Simulation summary

amorphous HfO2 with 6.7 OH per 100 Å² of surface, reaction [C2H2N3]* + HfCl4 → Cl* + [C2H2N3]HfCl3* at a full inhibitor layer of 1,2,4-triazole (bound by triazole + OH* → C2H2N3* + H2O; 4.2 per nm²), cell footprint 1.19 nm² | HSE06-D3(BJ)//r²SCAN+rVV10 (remark: not checked against measurements; one patch of a glass that a learned potential made) | reaction energy (from the separated reactants to the adsorbed products): -1.64 eV
clean TiN(100) surface, RuO4 adsorbed on a full inhibitor layer of acetic acid (bound by AcOH → C2H3O2* + ½ H2; 5.6 per nm²), less one molecule per cell,, cell footprint 1.78 nm² | transition-state theory on rev-vdW-DF2//r²SCAN+rVV10 (remark: not checked against measurements; its electronic state is in doubt; with estimated vibrations) | Arrhenius activation energy of molecular desorption (250 °C): 4.26 eV | log10 of the rate constant of molecular desorption in s⁻¹ (150 °C): -33.0 | log10 of the rate constant of molecular desorption in s⁻¹ (250 °C): -23.3 | log10 of the rate constant of molecular desorption in s⁻¹ (350 °C): -16.7
a-Si3N4 with an areal density of 4.3 per nm² for NH2 and 4.3 per nm² for NH, reaction [C6H5O]* + Hf(NMe2)4 → NMe2* + [C6H5O]Hf(NMe2)3 (Hf(NMe2)4 = tetrakis(dimethylamido)hafnium) at a full inhibitor layer of phenol (bound by phenol → C6H5O* + H*; 1.7 per nm²), less one molecule per cell,, cell footprint 1.16 nm² | optB88-vdW//r²SCAN+rVV10 (remark: not checked against measurements; its edge-sharing tetrahedra may be unusually reactive; one patch of a glass that a learned potential made; the slab has a lower form) | reaction energy (from the separated reactants to the adsorbed products): -1.51 eV | reaction energy (from the separated reactants to the separated products): -0.13 eV
amorphous SiO2 with 4.1 OH per 100 Å² of surface, reaction O-H* + Mo(MeCp)(CO)2(NO) → O-Mo(CO)2(NO)* + MeCpH (Mo(MeCp)(CO)2(NO) = dicarbonyl(methylcyclopentadienyl)(nitrosyl)molybdenum) at a full inhibitor layer of (dimethylamino)trimethylsilane (bound by SiMe3(NMe2) + H* → SiC3H9* + C2H7N; 2.8 per nm²), less one molecule per cell,, cell footprint 1.45 nm² | rev-vdW-DF2//r²SCAN+rVV10 (remark: not checked against measurements; includes a rearrangement of the surface; one patch of a glass that a learned potential made; the slab has a lower form) | reaction energy (from the separated reactants to the adsorbed products): 0.24 eV
clean W(110), reaction [C4H10O3Si]H* + Hf(NMe2)4 → [C4H10O3Si]Hf(NMe2)3* + HNMe2 (Hf(NMe2)4 = tetrakis(dimethylamido)hafnium) at a full inhibitor layer of butyltrihydroxysilane (bound by Si(nBu)(OH)3 → SiC4H11O3* + ½ H2; 5.4 per nm²), less one molecule per cell,, at a gas pressure of 10 Pa, in a 1.48 nm² simulation cell | transition-state theory on r²SCAN+rVV10 (remark: not checked against measurements; the reference layer relaxed to a lower form; with estimated vibrations) | log10 of the net rate per site in s⁻¹, ignoring competing reactions (150 °C): -13.1 | log10 of the net rate per site in s⁻¹, ignoring competing reactions (250 °C): -11.9 | log10 of the net rate per site in s⁻¹, ignoring competing reactions (350 °C): -11.1
clean Cu(111), reaction Ru(tmm)(CO)3 → Ru(tmm)(CO)2* + CO* (Ru(tmm)(CO)3 = tricarbonyl(trimethylenemethane)ruthenium) at a full inhibitor layer of butanoic acid (bound by nPrCOOH → C4H7O2* + ½ H2; 6.1 per nm²), less one molecule per cell,, at a gas pressure of 10 Pa, in a 1.48 nm² simulation cell | transition-state theory on r²SCAN+rVV10 (remark: not checked against measurements; an unconfirmed saddle; the inhibitors move aside, over an unknown barrier; the product can fall back, so it assumes a further step that takes 1 s; with estimated vibrations) | log10 of the net rate per site in s⁻¹, ignoring competing reactions (150 °C): -28.2 | log10 of the net rate per site in s⁻¹, ignoring competing reactions (250 °C): -25.3 | log10 of the net rate per site in s⁻¹, ignoring competing reactions (350 °C): -23.3
clean Ru(0001), H2O adsorbed on a full inhibitor layer of 1,3-dimethylimidazol-2-ylidene (bound by IMe → C5H7N2* + ½ H2; 3.8 per nm²), cell footprint 1.57 nm² | RPBE//r²SCAN+rVV10 (remark: r2SCAN+rVV10 missed its lab check on layers' densities and losses) | molecular adsorption energy (negative if bound): -0.06 eV
bare TaN(100), cubic phase, distorted, reaction butanal → C4H7O* + H* (by C-H scission, on the surface's metal atoms), cell footprint 1.54 nm² | rev-vdW-DF2//r²SCAN+rVV10 (remark: r2SCAN+rVV10 missed its lab check on barriers; a bond of the adsorbed molecule is much longer than in the gas; a lower path may exist; a structure isn't fully relaxed; its electronic state is in doubt; the ideal slab's distortion is peculiar to this cell) | activation barrier (from the adsorbed state): 1.06 eV